r2SCAN+rVV10 predicts that Ni/graphene (single adatom) (unreacted with the surface) (remark: this method missed its lab check) has a binding energy against the free atom (positive if bound) of 1.19 eV.

rev-vdW-DF2 predicts that a single gold adatom on the silicon (100)-(2×1) surface with one hydrogen atom bonded to every dimer atom (including any reaction with the surface) (remark: the same calculation in r2SCAN+rVV10 missed its lab check; it reacts with the surface, and a lower structure may well be missing) has a binding energy against the free atom (positive if bound) of 2.14 eV.

rev-vdW-DF2 gives a lone Ru ad-atom directly on AlN(101̄0), with no layer in between (unreacted with the surface) (remark: the same calculation in r2SCAN+rVV10 missed its lab check) a binding energy against the free atom (positive if bound) of 3.57 eV.

HSE06+D3(BJ)//r2SCAN+rVV10 gives a single In adatom on α-cristobalite SiO2(101) with 4.9 F per nm² (unreacted with the surface) (remark: the same calculation in r2SCAN+rVV10 missed its lab check) a binding energy against the free atom (positive if bound) of 0.41 eV.

HSE06+D3(BJ)//r2SCAN+rVV10 predicts that a single Mo adatom on β-Si3N4(0001) with 6.0 Si-H and 6.0 NH per nm² (including any reaction with the surface) (remark: the same calculation in r2SCAN+rVV10 missed its lab check; it reacts with the surface, and a lower structure may well be missing) has a binding energy against the free atom (positive if bound) of 1.09 eV.

r2SCAN+rVV10 predicts that a single Al adatom on hydroxylated α-Al2O3(0001), with 15.3 bridging OH per nm² (unreacted with the surface) (remark: this method missed its lab check) has a binding energy against the free atom (positive if bound) of 1.32 eV.

RPBE predicts that an individual Ni atom on the (110) surface of W (unreacted with the surface) (remark: the same calculation in r2SCAN+rVV10 missed its lab check) has a binding energy against the free atom (positive if bound) of 4.31 eV.

DFT (PBEsol) gives a single Ta adatom on Mo(110) (unreacted with the surface) (remark: the same calculation in r2SCAN+rVV10 missed its lab check) a binding energy against the free atom (positive if bound) of 7.71 eV.

DFT (PBEsol) gives a lone Rh ad-atom directly on GaAs(110), with no layer in between (including any reaction with the surface) (remark: the same calculation in r2SCAN+rVV10 missed its lab check; it reacts with the surface, and a lower structure may well be missing) a binding energy against the free atom (positive if bound) of 5.54 eV.

DFT (PBEsol) predicts that an adsorbed Rh monomer on clean W₂N(001) in the tetragonal β-Mo₂N-type phase (including any reaction with the surface) (remark: the same calculation in r2SCAN+rVV10 missed its lab check; it reacts with the surface, and a lower structure may well be missing; the surface is metastable, as it has a lower form) has a binding energy against the free atom (positive if bound) of 6.79 eV.

r2SCAN+rVV10 gives a single W adatom on bare bixbyite In2O3(111) (including any reaction with the surface) (remark: this method missed its lab check; it reacts with the surface, and a lower structure may well be missing) a binding energy against the free atom (positive if bound) of 6.88 eV.

r2SCAN+rVV10 predicts that a single Zn adatom on bare TiN(111), ending in Ti (unreacted with the surface) (remark: this method missed its lab check; the slab's magnetism may be an artefact) has a binding energy against the free atom (positive if bound) of 1.91 eV.

DFT (PBEsol) predicts that a lone Au ad-atom directly on ZrN(100), with no layer in between (unreacted with the surface) (remark: the same calculation in r2SCAN+rVV10 missed its lab check) has a binding energy against the free atom (positive if bound) of 3.23 eV.

DFT (PBEsol) gives a single Al adatom on 4H-SiC(0001), with one H on each top Si atom (unreacted with the surface) (remark: the same calculation in r2SCAN+rVV10 missed its lab check) a binding energy against the free atom (positive if bound) of 0.56 eV.

DFT (PBEsol) predicts that a single Ti adatom on monolayer h-BN (unreacted with the surface) (remark: the same calculation in r2SCAN+rVV10 missed its lab check) has a binding energy against the free atom (positive if bound) of 1.12 eV.

DFT (PBEsol) predicts that a single Ir adatom on bare InP(110) (including any reaction with the surface) (remark: the same calculation in r2SCAN+rVV10 missed its lab check; an atom lies within the surface; it reacts with the surface, and a lower structure may well be missing) has a binding energy against the free atom (positive if bound) of 6.26 eV.